Calculated properties

Crystal	Symmetry	Case	Theory	Remark	Result	experimental value
TiZr2Pt	Ama2, no. 40	-	r2SCAN	-	volume per atom 18.7 Å^3/atom	-
Pb2SSe	I41/amd	-	BEEF-vdW	-	lowest optical phonon frequency at Γ (imaginary shown as negative) -31.66 1/cm	-
KRhF6	R-3, no. 148	at 20 GPa	HSE06	-	volume per atom 10.6 Å^3/atom	-
ordered In0.4Al0.6N	R-3m, no. 166	+1% uniaxial strain parallel to [11-20]	PET-OMAD-S (machine-learned potential)	-	energy relative to the unstrained structure 1.031 meV per atom; uniaxial stress σ (positive in tension) 3.346 GPa	-
W4Rh	I4/m, no. 87	-	PBEsol	-	elastic stiffness coefficient c33 401.1 GPa; elastic stiffness coefficient c44 124.1 GPa; ν_VRH 0.351; longitudinal wave velocity of the polycrystalline aggregate 4.956 km/s; transverse sound velocity v_t of the polycrystalline aggregate 2.376 km/s; Debye temperature from elastic wave velocities 319.7 K	-
davemaoite (calcium metasilicate)	Pm-3m, no. 221	(110)-plane biaxial strain: +3%	r2SCAN	-	static dielectric constant κ 29.7	unstrained CaSiO3 (wollastonite, P-1): static permittivity = 6.6 (ceramic, at 1 MHz)
half-Heusler NbRuSb	-	-3.6% (001) biaxial strain, out-of-plane dimension fixed	MACE-MPA-0 (machine-learned potential)	-	energy relative to the unstrained structure 96.81 meV per atom; mean biaxial stress (tension positive) -23.88 GPa	-
Ga3AlP3N	R3m	-	PET-OMat-S (machine-learned potential)	without LO-TO splitting	ω_max(Γ) 557 1/cm	-
Au2N2C2SO	Pm	+2% biaxial strain in the (001) plane	HSE06+D3	-	calculated bandgap 3.02 eV	-
In2Al5P7	I-4m2, no. 119	-	PBEsol	-	m_e* 0.37 m_0	-
BSiAsN4	R3, no. 146	-	r2SCAN	-	hole effective mass (harmonic mean over directions) 1.309 m_0	-
ordered Sn0.25Si0.75	Pmmn, no. 59	-	LDA+SOC	doubtful: it includes the strain energy of another functional's geometry	formation energy from the elements 0.09 eV atom⁻¹	-